Simulation summary

Formula	Symmetry	System	Method	Result	experiment
Nb1 O6 Ru2	No. 59	-	DFT-r2SCAN	calculated electronic band gap 0.00 eV	-
As2 Ba1 Be2	No. 140	-	r2SCAN+rVV10	K0 47 GPa	-
In1 K1 Te2	No. 166	-	r2SCAN+rVV10	magnetic moment per atom 0.00 Bohr magnetons per atom	-
Au2 Mg1 Sn2 Y1	No. 115	-	DFT-r2SCAN	cell volume per atom 23.9 Å³/atom	-
Mg3HgSe4	Pm-3m	-	r2SCAN+rVV10	cell volume per atom 21.3 Å³/atom	-
PtAuHg2	I4/mmm	-	DFT-r2SCAN	formation energy from the elements 0.07 eV per atom	-
Ba1 Cu4 O4(221) slab	No. 125	-	DFT-r2SCAN	surface energy σ 0.48 J/m^2	-
tetragonal Pt3Al	No. 127	-	DFT-r2SCAN	ρ_calc 17.23 g cm⁻³; ΔE vs. competing phases -37 meV per atom; crystal binding energy relative to isolated atoms 5.89 eV per atom; total DOS at the Fermi energy 0.51 per eV per atom	Pt3Al (phase not stated): density 17.453 g/cm³ (X-ray)
Mg4Sn11Te16	P4/mmm	(203) surface	r2SCAN+rVV10	surface energy σ 0.40 J/m^2	-
K12BaY13SbS25	P1	-	DFT-r2SCAN	ρ_calc 3.26 g cm⁻³; ΔE vs. competing phases 17 meV per atom; crystal binding energy relative to isolated atoms 4.88 eV per atom	-
CoTe3	R-3	-	DFT-r2SCAN	formation energy from the elements -0.02 eV per atom	-
Cu6 Ga1 Ni5	No. 173	-	DFT-r2SCAN	cell volume per atom 11.1 Å³/atom	-
O4 Sn3	No. 14	-	G₀W₀@r2SCAN (with r2SCAN's spin-orbit coupling added)	calculated G₀W₀+SOC gap difference Eg(direct) − Eg(fundamental) 0.24 eV	-
Cu7 Hg2 Ta8	No. 139	-	DFT-r2SCAN	ρ_calc 14.29 g cm⁻³; ΔE vs. competing phases 110 meV per atom; crystal binding energy relative to isolated atoms 5.30 eV per atom; total DOS at the Fermi energy 0.65 per eV per atom	-
Cu1 O3 Y1	No. 185	-	r2SCAN+U	magnetic moment per atom 0.00 Bohr magnetons per atom	-
defect chalcopyrite CdIn2Se4	No. 82	-	r2SCAN+rVV10	magnetic moment per atom 0.00 Bohr magnetons per atom	-